Within r²SCAN, an O atom (bonded to 1 In, 1 Ga and 1 Zn at 1.87 to 2.20 Å) in amorphous InGaZnO4 with a low mass density of 4.75 g cm⁻³ (melt-quench model no. 7, without defects) (remark: such values missed their lab check; a learned potential made the glass) is found to have a ¹⁷O QCC (C_Q) of -2.90 MHz and a quadrupolar asymmetry parameter ηQ of 0.78.
An O atom (bonded to 1 In, 1 Ga and 2 Zn; 3.99 Å from the defect) at interstitial H (charge -1; as a hydroxyl; nearest metals Ga at 2.5 Å, In at 2.5 Å, In at 2.6 Å, In at 2.7 Å and Zn at 2.8 Å) in amorphous In-Ga-Zn oxide (In:Ga:Zn = 1:1:4) was studied in LAK on r²SCAN geometries (remark: such values missed their lab check; a learned potential made the glass; it may ionize in a larger cell; metals trap two of the electrons, and in HSE06 such forms are almost never as stable as charge +1; includes a lasting rearrangement of the glass), where its ¹⁷O QCC (C_Q) equals 1.89 MHz.
An O atom (bonded to 3 In and 1 Ga at 1.87 to 2.34 Å) in a-In–Ga–Zn–O with cation ratio In:Ga:Zn = 3:1:1 (melt-quench model no. 4, without defects) was studied in HSE06 on r²SCAN geometries (remark: such values missed their lab check; a learned potential made the glass), where its ¹⁷O QCC (C_Q) equals 2.71 MHz.
Within r²SCAN with semicore states, an O atom (bonded to 1 In and 2 Ga at 1.81 to 2.13 Å) (the lower in coupling of 2 such) in In-Ga-O in the amorphous phase (In:Ga at. ratio 1:2) (melt-quench model no. 1, without defects) (remark: such values missed their lab check; a learned potential made the glass) is found to have a ¹⁷O QCC (C_Q) of 4.47 MHz.
Within r²SCAN, an O atom (bonded to 2 Ga and 1 Zn; 3.47 Å from the defect) at an O vacancy (charge 0; the missing O was bonded to 2 Ga and 2 Zn; nearest metals Zn at 1.7 Å, Ga at 1.8 Å, Ga at 1.8 Å, Zn at 2.6 Å and Zn at 3.1 Å) in Ga-Zn-O in the amorphous phase (Ga:Zn at. ratio 1:1) (remark: such values missed their lab check; a learned potential made the glass) is found to have a ¹⁷O QCC (C_Q) of 6.03 MHz and a quadrupolar asymmetry parameter ηQ of 0.60.
Within HSE06 on r²SCAN geometries, an O atom (of a hydroxyl; neighbours Zn at 2.00 Å (which has 4 O), In at 2.14 Å (5 O), In at 2.15 Å (5 O); H at 0.980 Å; 0.98 Å from the defect) at an O vacancy holding two H (charge +2; as one H on metal and a hydroxyl; the missing O was bonded to 1 In and 3 Zn; nearest metals Zn at 1.7 Å, Zn at 2.2 Å, Zn at 2.2 Å, In at 2.5 Å and Zn at 3.0 Å) in amorphous In-Ga-Zn oxide (In:Ga:Zn = 2:1:3) (remark: such values missed their lab check; a learned potential made the glass) is found to have a ¹⁷O QCC (C_Q) of -5.46 MHz and a quadrupolar asymmetry parameter ηQ of 0.13.
Within HSE06 on r²SCAN geometries, an O atom (bonded to 3 In and 1 Zn; 3.14 Å from the defect) at interstitial H (charge -1; as a hydroxyl; nearest metals In at 2.6 Å, Zn at 2.7 Å, In at 2.7 Å, In at 2.7 Å and Zn at 2.8 Å) in In-Zn-O in the amorphous phase (In:Zn at. ratio 2:1) (remark: such values missed their lab check; a learned potential made the glass; it may ionize in a larger cell; metals trap two of the electrons, and in HSE06 such forms are almost never as stable as charge +1) is found to have a ¹⁷O QCC (C_Q) of -1.81 MHz.
Within r²SCAN, an O atom (bonded to 1 In and 3 Zn; 3.83 Å from the defect) at an O vacancy (charge 0; the missing O was bonded to 2 In and 1 Ga; nearest metals In at 2.0 Å, In at 2.4 Å, Ga at 2.6 Å, Zn at 3.1 Å and In at 3.8 Å) in amorphous In-Ga-Zn oxide (In:Ga:Zn = 1:1:2) (remark: such values missed their lab check; a learned potential made the glass) is found to have a ¹⁷O QCC (C_Q) of -1.51 MHz and a quadrupolar asymmetry parameter ηQ of 0.88.
Within r²SCAN, an O atom (bonded to 2 In and 2 Zn; 3.51 Å from the defect) at interstitial H (charge -1; as H on metal; nearest metals Zn at 1.7 Å, Zn at 1.8 Å, In at 2.7 Å, Zn at 2.7 Å and Zn at 2.9 Å) in In-Zn-O in the amorphous phase (In:Zn at. ratio 1:3) (remark: such values missed their lab check; a learned potential made the glass; usually not the lowest form at this charge) is found to have a ¹⁷O QCC (C_Q) of 2.02 MHz and a quadrupolar asymmetry parameter ηQ of 0.30.
Within LAK on r²SCAN geometries, an O atom (bonded to 2 In and 1 Zn; 2.65 Å from the defect) at an O vacancy holding one H (charge -1; as H on metal; the missing O was bonded to 2 In and 1 Ga; nearest metals In at 1.9 Å, Ga at 2.1 Å, In at 2.3 Å, Zn at 2.7 Å and Zn at 3.2 Å) in a-In–Ga–Zn–O with cation ratio In:Ga:Zn = 2:1:1 (remark: such values missed their lab check; a learned potential made the glass; it may ionize in a larger cell; metals trap two of the electrons, and in HSE06 such forms are almost never as stable as charge +1) is found to have a ¹⁷O QCC (C_Q) of 4.46 MHz.
Within LAK on r²SCAN geometries, an O atom (neighbours Ga at 1.91 Å (which has 4 O), In at 2.18 Å (5 O), In at 2.29 Å (6 O), In at 2.36 Å (6 O); 3.76 Å from the defect) at an O vacancy (charge +2; the missing O was bonded to 2 In and 2 Ga; nearest metals In at 2.2 Å, Ga at 2.4 Å, In at 2.5 Å, Ga at 2.6 Å and Ga at 3.4 Å) in In-Ga-O in the amorphous phase (In:Ga at. ratio 3:1) (remark: such values missed their lab check; a learned potential made the glass; includes a lasting rearrangement of the glass) is found to have a ¹⁷O QCC (C_Q) of 2.47 MHz and a quadrupolar asymmetry parameter ηQ of 0.73.
An O atom (bonded to 2 In and 1 Ga at 1.87 to 2.23 Å) in a-In–Ga–Zn–O with cation ratio In:Ga:Zn = 5:1:3 (melt-quench model no. 1, without defects) was studied in r²SCAN with semicore states (remark: such values missed their lab check; a learned potential made the glass), where its ¹⁷O QCC (C_Q) equals 3.66 MHz.
An O atom (bonded to 2 In and 1 Ga; 3.27 Å from the defect) at interstitial H (charge +1; as a hydroxyl; nearest metals In at 2.4 Å, In at 2.6 Å, Ga at 2.7 Å, In at 3.1 Å and In at 3.3 Å) in a-In–Ga–Zn–O with cation ratio In:Ga:Zn = 2:2:1 was studied in HSE06 on r²SCAN geometries (remark: such values missed their lab check; a learned potential made the glass; includes a lasting rearrangement of the glass), where its ¹⁷O QCC (C_Q) equals 5.01 MHz.
Within HSE06 on r²SCAN geometries, an O atom (bonded to 3 In; to 3 In and 1 Ga without the defect; 2.95 Å from the defect) at an O vacancy holding one H (charge -1; as H on metal; the missing O was bonded to 3 In; nearest metals In at 1.6 Å, In at 2.1 Å, Ga at 3.1 Å, In at 3.5 Å and In at 3.6 Å) in amorphous In-Ga oxide (In:Ga = 1:1) (remark: such values missed their lab check; a learned potential made the glass; it may ionize in a larger cell; metals trap two of the electrons, and in HSE06 such forms are almost never as stable as charge +1) is found to have a ¹⁷O QCC (C_Q) of 4.91 MHz.
Within r²SCAN with semicore states, an O atom (bonded to 3 In and 1 Zn at 1.91 to 2.29 Å) in a-In–Ga–Zn–O with cation ratio In:Ga:Zn = 3:1:2 (melt-quench model no. 3, without defects) (remark: such values missed their lab check; a learned potential made the glass) is found to have a ¹⁷O QCC (C_Q) of -1.67 MHz.
Within LAK on r²SCAN geometries, an O atom (bonded to 3 Ga; 3.44 Å from the defect) at interstitial H (charge -1; as a hydroxyl; nearest metals Ga at 2.6 Å, Ga at 2.6 Å, Ga at 2.7 Å, Ga at 2.8 Å and Ga at 2.8 Å) in In-Ga-O in the amorphous phase (In:Ga at. ratio 1:5) (remark: such values missed their lab check; a learned potential made the glass; metals trap two of the electrons, and in HSE06 such forms are almost never as stable as charge +1; includes a lasting rearrangement of the glass) is found to have a ¹⁷O QCC (C_Q) of 6.44 MHz.